Computed values

AlBP<sub>2</sub> (R3m, No. 160) was studied in PET-OMat-S (machine-learned potential), where its mean atomic volume equals 16.2 A^3/atom. In6WO12 (R-3) (+4.5% biaxial strain in the (0001) plane) was studied in DFT-PBEsol (remark: doubtful), where its E<sub>strain</sub> equals 33.76 meV per atom. ScBiO<sub>2</sub>Te (I4mm, No. 107) ((110) in-plane biaxial strain of -3%) was studied in DFT-PBEsol, where its mean atomic volume equals 17.1 A^3/atom. Within PET-MAD-S 1.6 (machine-learned potential), Ge2Sn (P3m1) (-1.5% biaxial strain in the (0001) plane) is found to have an E<sub>strain</sub> of 4.048 meV per atom and a mean biaxial stress (tension positive) of -1.628 GPa.